hydroxylated m-HfO2(-111) with terminal and bridging OH coverages of 2.3 and 2.3 nm⁻², surface Hf atom (bonded to 6 O, and to N of the adsorbate; 1.5 Å below the adsorbate-free surface's top heavy atom) beside the adsorbed product of the step O-H* + O-Hf(NEt2)3* → (O)2Hf(NEt2)2* + HNEt2 (earlier: Hf(NEt2)4 binds at O-H and loses NEt2 as HNEt2), adsorbate coverage of 0.76 per nm² | HSE06 ΔSCF on r2SCAN+rVV10 geometries (remark: its lab check passed, but had no case like this; the product may have lower forms; less sure for a transition metal in a compound) | Hf 4f7/2 binding energy shift relative to the substrate peak: -0.16 eV
indium nitride (InN) in P6_3mc, S_N at the inversion domain boundary with the IDB* structure on the (10-10) plane, charge state +1 | PBEsol on r2SCAN geometries (remark: not checked against measurements) | ΔE_seg (site adjacent to the fault plane, nearest position, negative = segregation favored): -0.026 eV | E_seg at the most stable site near the fault, negative for binding: -0.043 eV
diamond cubic Si in Fd-3m, As–C defect pair (As_Si–C_Si), total magnetic moment 1 μB for q = 0 and 0 μB for q = -1 | HSE (remark: the pair isn't bound at some charges; such values missed their lab check) | Franck–Condon shift d_FC in charge state 0, from the geometry of charge state -1: 0.14 eV | Huang–Rhys factor for lattice relaxation after the charge-state change -1 → 0, evaluated in charge state 0: 4.8 | ħΩ (charge 0, 0/-1 configuration coordinate): 30 meV | Franck–Condon shift d_FC in charge state -1, from the geometry of charge state 0: 0.15 eV | Huang–Rhys factor for lattice relaxation after the charge-state change 0 → -1, evaluated in charge state -1: 4.6 | ħΩ (charge -1, 0/-1 configuration coordinate): 31 meV
gaseous ScCl2(SH), name: dichloro(sulfanyl)scandium | ωB97M-V without VV10//ωB97X-D3(BJ) | μ: 0.60 D
aqueous Nb–N bond scission via acid hydrolysis with H3O⁺ in a NbO(OH)2-NHNbO(OH)2 cluster representing the oxidized surface of niobium nitride, 1 M etchant, +3 explicit H2O, hydrolytic cleavage | ωB97M-V/C-PCM//B3LYP-D4 (remark: this method missed its lab check; the change with temperature is unreliable; rough, as its top isn't a saddle; the metal has fewer neighbors than in many solids, so may react far more easily than its film; the metal may hold too few waters; ωB97M-V's barriers on metals are below measured ones; forms with a further bridge, which can be much lower, were left out) | log10 of the Eyring rate constant per bond (s⁻¹) at 80 °C and 1 M etchant: 7.3 | log10 of the Eyring rate constant per bond (s⁻¹) at 160 °C and 1 M etchant: 8.6
TaNBr2 adsorbed on the N termination of epsilon-TaN(10-11) | RPBE//rev-vdW-DF2 (remark: the same calculation in rev-vdW-DF2 missed its lab check) | E_form using solid Ta and HBr, NH3 and H2 gases as references: -4.42 eV
reaction [Al(C4H5O6)(H2O)4]²⁺ ⇌ [Al(C4H4O6)(H2O)4]⁺ + H⁺ in aqueous solution, ligand, in any protonation state: L-tartrate | ωB97M-V/SMD//B3LYP-D4 with 12 explicit outer waters plus a DLPNO-CCSD(T) correction found without them (remark: the same calculation in ωB97M-V/SMD missed its lab check; the method's mean absolute error on like measurements is 1.9 log units) | pKa (25 °C): 0.2
aqueous cleavage of the Si-O bond of Si(OH)3-OCH3 (a cluster model of deposited SiO2) by HF2⁻, plus 3 explicit H2O, etchant conc. 1 M, proceeding associatively | PBE0-D3(BJ)/SMD//B3LYP-D4 (remark: this method missed its lab check) | free energy of the pre-reaction complex with respect to the isolated reactants at 25 °C: 2.8 kJ/mol | ΔG‡(TS1) vs. separated reactants (Si–F formation + H transfer, 25 °C): 46.4 kJ/mol | ΔG(INT1, adduct) at 25 °C relative to separated reactants: 28.2 kJ/mol | G_rel of the 2nd TS (H transfer, 25 °C, reference: reactants at infinite separation): 52.4 kJ/mol | G_rel of intermediate 2 (adduct, 25 °C, reference: reactants at infinite separation): 23.5 kJ/mol | ΔG‡ for Si-O bond cleavage via TS3 measured from the separated reactants at 25 °C: 25.6 kJ/mol
decomposition of surface-bound SiCl2SiCl3 to surface-bound SiCl3 and SiCl2 on silicon-terminated C54-TiSi2(111) | RPBE//rev-vdW-DF2 (remark: not checked against measurements) | reaction energy with each species adsorbed separately: -0.16 eV
CF3/(2×2)-O/Ir(111) with a quarter monolayer of fcc-site O, 0.98 intact molecules per nm² | rev-vdW-DF2 (remark: not checked against measurements; a bond of the surface opens) | adsorption energy, defined as E(adsorbate/surface) − E(surface) − E(free adsorbate): -2.39 eV
a-InGaZnO4, O atom (bonded to 2 In, 1 Ga and 1 Zn at 1.94 to 2.19 Å), defect-free, melt-quenched sample 5 | LAK on r2SCAN geometries (remark: such values missed their lab check; a learned potential made the glass) | C_Q(¹⁷O): 2.00 MHz
clean TiN(100), reaction [C4H9S]* + Hf(NMe2)4 → NMe2* + [C4H9S]Hf(NMe2)3 (Hf(NMe2)4 = tetrakis(dimethylamido)hafnium) at a full inhibitor layer of butanethiol (bound by BuSH → C4H9S* + ½ H2; 5.6 per nm²), less one molecule per cell,, surface cell area 1.78 nm², p = 10 Pa | transition-state theory on optB88-vdW//r2SCAN+rVV10 (remark: not checked against measurements; from a constrained structure, not a true saddle; its electronic state is in doubt; the reference layer relaxed to a lower form; with estimated vibrations) | Arrhenius activation energy E_a with the adsorbed state as initial state, T = 250 °C: 3.41 eV | log k (base 10, k in s⁻¹) for the surface reaction from the adsorbed state at 250 °C: -25.0
supported Mo_6 cluster on bare MgO(100), most stable configuration found, no reaction with the surface | rev-vdW-DF2 (remark: the same calculation in r2SCAN+rVV10 missed its lab check; the program warned about an electronic state) | energy to remove one atom from the cluster as an isolated adatom: 4.71 eV
a parallel bilayer of H-MoTe2 midway between AbA BcB and AbA CaC stacking, at -1% biaxial strain, sites lettered from the bottom, anions in capitals | DFT-LDA (remark: not checked against measurements) | energy relative to AbA BcB stacking: 24.66 meV per unit cell | vertical separation between the closest atomic planes of neighboring layers: 3.541 angstrom
polar orthorhombic (Pca21) ZrO2 with Mn on 3.12% of the cation sites and compensating vacancies on 1.56% of the O sites, stress-free, one quasi-random Zr31MnO63 cell | r²SCAN (remark: not checked against measurements) | VRH bulk modulus: 199 GPa | VRH shear modulus: 99 GPa
antipolar Pbca phase of HfO2 with 3.12% of the cations replaced by La, another 3.12% by Al and 1.56% of the O atoms removed for charge compensation, zero stress, one Hf30LaAlO63 special quasirandom structure (SQS) | r2SCAN+rVV10 | ECN(La): 6.5 | mean La bond length: 2.423 angstrom | ECN(Hf): 6.7 | mean Hf bond length: 2.130 angstrom | ECN(Al): 5.6 | mean Al bond length: 1.963 angstrom
amorphous Al2O3 with 7.2 OH per nm², reaction O-H* + HfCp2Cl2 → O-Hf(C5H5)2Cl* + HCl (HfCp2Cl2 = dichlorobis(cyclopentadienyl)hafnium), 1.11 nm² cell | optB88-vdW//r2SCAN+rVV10 (remark: not checked against measurements; one patch of a glass that a learned potential made; the slab has a lower form) | reaction energy to the adsorbed products, relative to the separated reactants: -1.08 eV | overall reaction energy, separated reactants to separated products: -0.79 eV | E_des of the gaseous product: 0.29 eV
3C-SiC (F-43m) with Bi on 1.56% of the C sites (7.6×10²⁰ cm⁻³), periodic array of neutral dopants, at the undoped r2SCAN lattice, no spin-orbit coupling | LAK on r2SCAN geometries (remark: not checked against measurements; the valence band edge is ill-defined) | energy shift upon doping of the lowest component of the split valence band maximum: -0.156 eV | spectral weight w of the lowest-lying state split from the VB edge: 72 % | shift of the second-lowest VBM sublevel (doped − undoped): 0.613 eV | SW of the 2nd-lowest VBM sublevel: 24 %
a-Si3N4 with 4.3 NH2/nm² and 4.3 NH/nm², reaction [C3H4F3S]* + MoO2Cl2 → Cl* + [C3H4F3S]MoO2Cl at a full inhibitor layer of CF3C2H4SH (bound by CF3C2H4SH + NH2* → C3H4SF3* + NH3; 3.4 per nm²), surface cell area 1.16 nm², p = 10 Pa | transition-state theory on rev-vdW-DF2//r2SCAN+rVV10 (remark: not checked against measurements; from a constrained structure, not a true saddle; its edge-sharing tetrahedra may be unusually reactive; one patch of a glass that a learned potential made; the slab has a lower form; the true top may be higher; with estimated vibrations) | log10 of the net rate per site in s⁻¹ at 250 °C, for this reaction in the absence of competing ones: -1.0 | log10 of the net rate per site in s⁻¹ at 400 °C, for this reaction in the absence of competing ones: -0.8 | log10 of the net rate per site in s⁻¹ at 550 °C, for this reaction in the absence of competing ones: -0.7
one Ni atom on free-standing graphene with a six-atom hole (one ring) whose 6 rim atoms are replaced by O, where it lands, in a periodic sheet of 66 atoms | r2SCAN+rVV10 | work function on the adatom side of the sheet: 3.71 eV
Zr at the [1-210](10-12) STGB in hcp Ru (tilt axis [1-210], boundary plane (10-12)), solute on the most highly compressed Ru site, 0.69 nm² of boundary per solute atom | r²SCAN (remark: this method missed its lab check) | E_seg vs. substitutional solute in bulk Ru (E_seg < 0: segregation favored): 0.21 eV
amorphous Si40O70 (SiOₓ, x = 1.75), one H2 molecule, transition-state structure in the ring of 8 Si and 7 O forming one cell's limiting constriction, whose centre lies 2.58 Å from the nearest atom of the undistorted network, shortest contact 2.63 Å from guest H to host O | r2SCAN+rVV10 (remark: the glass is a bond-switching model) | net charge of the molecule from Bader analysis: 0.01 e | molecular bond length: 0.740 angstrom | maximum atomic displacement of the glass: 0.09 angstrom | distortion energy of the glass matrix: 0.02 eV
rutile TiO2 with 1 Y for Ti and 1 F for O in 16 formula units, lowest arrangement found, stress-free, space group Cm, the ideal rutile cell's axes a ≤ b | DFT-LDA (remark: not checked against measurements; the rutile cell can't hold a distortion that may lower it; functionals disagree on how polar it is; the cell is polar, so this may be a frozen ferroelectric's response; undoped rutile TiO2 comes out much too soft; includes local shifts around the defects) | polarization P from ionic displacements and formal charges: 1.8 μC/cm²
the gas-phase reaction Mo(PhEt)2 → Mo(cyclo[C(CH2)CHCHCHCHCH])(PhEt) + CH3, PhEt: ethylbenzene | rev-vdW-DF2//PBE0-D3(BJ) (remark: not checked against measurements) | enthalpy of reaction at 298 K: 305.6 kJ/mol
bare Co(0001) surface, ordered monolayer of the alcohol C8H18O (R-OH → RO* + ½ H2, R = octyl), grafting density 5.44 molecules/nm², 2 per simulation cell | BEEF-vdW on rev-vdW-DF2 geometries (remark: this kind of calculation missed its lab check; such changes were mostly too negative) | work function difference (coated minus uncoated): -1.90 eV
the gas-phase abstraction Ru(C2H5)Cp(CO)2 + NH2 → Ru(CH3CH)Cp(CO)2 + NH3 | ωB97M-V//ωB97X-D3(BJ) (remark: this method missed its lab check on transition metals' reaction enthalpies) | ΔH_rxn at 298 K: -43.1 kJ/mol | reaction Gibbs energy Δ_rG at 100 °C and 1 bar: -47.3 kJ/mol | reaction Gibbs energy Δ_rG at 200 °C and 1 bar: -48.2 kJ/mol | reaction Gibbs energy Δ_rG at 300 °C and 1 bar: -49.2 kJ/mol | reaction Gibbs energy Δ_rG at 400 °C and 1 bar: -50.1 kJ/mol
zinc blende InAs in F-43m, Li in an interstitial position, defects of charge +1 at 1 × 10²⁰ cm⁻³, no scattering by free electrons or holes | PBEsol (partly with r2SCAN force constants) + T-matrix and Boltzmann transport (remark: the same calculation in r2SCAN missed its lab check on dopants that give free carriers; the defect's scattering is probably a little low; the host's gap nearly or wholly closes in this functional) | average phonon-defect scattering rate at 0.5 THz: 0.030 ns⁻¹ | average phonon-defect scattering rate at 1 THz: 1.4 ns⁻¹ | average phonon-defect scattering rate at 1.5 THz: 33 ns⁻¹ | average phonon-defect scattering rate at 2 THz: 41 ns⁻¹
missing O atom near the interface of amorphous Al2O3 with amorphous InGaZn4O7, distance to interface 1 = 5.2 Å, in a-Al2O3, Al coordination number 3, E_F − E_VBM(a-InGaZn4O7) = 0, μ from the O2 molecule | r²SCAN (remark: one site in one model; not checked against measurements) | defect formation energy in charge state 0: 6.75 eV
the reaction Mo(PF3)6(g) + 12 NH3(g) → Mo(s) + 6 N2(g) + 6 PH3(g) + 18 HF(g) | rev-vdW-DF2 (remark: this method missed its lab check, putting depositions too far uphill) | electronic contribution to the reaction energy: 21.57 eV | Gibbs free energy of reaction at 200 °C and 1 bar partial pressure of each gas: 6.99 eV | Gibbs free energy of reaction at 300 °C and 1 bar partial pressure of each gas: 4.48 eV | Gibbs free energy of reaction at 400 °C and 1 bar partial pressure of each gas: 1.96 eV
4H-SiC (space group P6₃mc) in which N replaces 6.25% of the C atoms (3.0×10²¹ cm⁻³), periodically repeated neutral dopants, k site coordinated by 4 Si, r2SCAN lattice constants of the pristine host, site symmetry 3m, no SOC | LAK on r2SCAN geometries (remark: not checked against measurements; another form is close in energy, and other methods may prefer it) | number of free electrons per dopant atom: 1
gas-phase abstraction reaction of MoOCl4 with SiCl3 to give MoOCl3 and SiCl4 | ωB97X-D3(BJ) | Hirshfeld partial charge on the Mo atom of the first product: 0.76 e | d(Si–Cl) of the new bond in the second product: 2.02 angstrom | MBO(Si–Cl) for the new bond in the second product: 1.25 | charge on the silicon centre in the second product by Hirshfeld partitioning: 0.34 e
dehydrated amorphous SiO2 surface exposing strained silicon atoms and bearing 1.4 free OH groups per square nanometer, surface Si atom (bonded to 3 O, and to Br of the adsorbate; 1.5 Å below the adsorbate-free surface's top heavy atom) beside reacted HfBr4 (split into Br3Hf (on O and Si) and Br (on Si)), adsorbate coverage of 0.69 per nm² | r2SCAN+rVV10 (remark: one small patch, and a learned potential made the glass; the surface is metastable, as it has a lower form; other products may be lower) | length of the shortest silicon–oxygen bond: 1.63 angstrom | maximum bond distance r_max(Si–O): 1.65 angstrom | surface–adsorbate Si–Br bond length: 2.25 angstrom